Simulation summary

HSE predicts that a substitutional aluminum impurity at the hafnium site next to an oxygen-site vacancy in monoclinic HfO2 (on O bonded to 3 Hf at 2.08 Å on average, magnetization 1 μB per cell at charge 0 and 0 μB per cell at charge -1, not the lowest-energy form at charge -1) (remark: such barriers missed their lab check, and real ones can be far lower) has a ΔEb for electron capture, q = 0 (classical, from potential energy curves along the configuration coordinate) of 0.00 eV and an Eb (Marcus), electron capture, q = 0 of 0.01 eV.

DD-r2SCAN predicts that a substitutional boron impurity at the silicon site next to a substitutional magnesium impurity at the silicon site in 4H-SiC (kk configuration on Si sites, total magnetic moment 3 μ_B for q = 0 and 2 μ_B for q = -1, metastable configuration for q = -1) (remark: the spin is unsure; the carrier changes its orbital on the way; such barriers missed their lab check, and real ones can be far lower) has a classical hole capture barrier at charge -1 from the configuration coordinate diagram of 0.33 eV and a non-radiative hole-capture barrier by Marcus theory, starting from charge state -1 of 0.21 eV.